Simulation summary

Formula & Symmetry & Case & Functional & Ionization potential [eV] & measured \\
\hline
fluorite CdF$_2$ & - & (111) surface plane & DFT (r2SCAN) & 8.61 & CdF2 (Fm-3m): ionisation energy = 11.7 eV (photoemission threshold, Ar-sputtered and annealed surface, UPS) \\
Cd2Ge2As3N & C2 & (101) surface & DFT (r2SCAN) & 5.20 & - \\
Al$_2$O$_3$ & R$\bar{3}$ & (21$\bar{3}$1) surface plane & DFT (r2SCAN) & 6.23 & - \\
Rb2WS4 & Pnma & (001) surface & r2SCAN+rVV10 & 5.18 & - \\
Y2Te3 & Fddd & (010) surface & DFT (r2SCAN) & 5.25 & - \\
SrP2 & Pna21 & (100) surface & DFT (r2SCAN) & 3.30 & - \\
Cs$_2$Li$_2$SiO$_4$ & P$\bar{1}$ & (001) surface plane & DFT (r2SCAN) & 2.74 & - \\
LiNi3AlO5 & C2/m & (151) surface & r2SCAN+U & 5.21 & - \\
Ruddlesden-Popper Sr$_2$TiO$_4$ & I4/mmm & (001) surface plane & DFT (r2SCAN) & 4.18 & - \\
Ba$_3$FeSbO$_7$ & Cmcm & (010) surface plane & r2SCAN+U & 3.26 & - \\
LiCu$_2$PS$_4$ & I$\bar{4}$2m & (101) surface plane & DFT (r2SCAN) & 5.11 & - \\
Zn$_4$Se$_3$S & I$\bar{4}$2m & (102) surface plane & DFT (r2SCAN) & 6.04 & - \\
CaAgF$_5$ & P$\bar{1}$ & (011) surface plane & DFT (r2SCAN) & 7.96 & - \\
NaLaNb2O7 & I-4m2 & (001) surface & DFT (r2SCAN) & 4.17 & - \\
stannite Cu$_2$BeSnSe$_4$ & - & (001) surface plane & DFT (r2SCAN) & 4.81 & - \\
Mg$_2$TeSe & P$\bar{4}$m2 & (112) surface plane & DFT (r2SCAN) & 6.12 & - \\
B1 YN & - & (100) surface plane & DFT (r2SCAN) & 3.33 & - \\
SrTeO$_4$ & I4$_1$/a & (001) surface plane & DFT (r2SCAN) & 7.79 & - \\
AgIn$_3$Sb$_2$Te$_2$ & P$\bar{4}$m2 & (001) surface plane & r2SCAN+rVV10 & 5.39 & - \\
Hg3CdS4 & I-42m & (001) surface & r2SCAN+rVV10 & 5.83 & - \\
Sb$_2$C$_4$O$_5$F$_{12}$ & C2/c & (130) surface plane & r2SCAN+D4 & 8.41 & - \\
BaCdS$_2$ & Pnma & (101) surface plane & r2SCAN+rVV10 & 4.86 & - \\
Ga$_2$GeTe & I$\bar{4}$2d & (110) surface plane & DFT (r2SCAN) & 4.81 & - \\
Ca$_3$Al$_3$SbSi$_2$O$_{14}$ & P321 & (10$\bar{1}$0) surface plane & DFT (r2SCAN) & 6.70 & - \\